crystal, theory, remark, stacking fault energy [J/m²]
superlattice intrinsic stacking fault on (1 1 1) with displacement vector 1/3[-1 -1 2] in L12 Al3Lu, RPBE, not checked against measurements, 0.103
complex stacking fault on (1 1 1) with displacement vector 1/6[1 1 -2] in L12 Al3Sc, RPBE, not checked against measurements, 0.454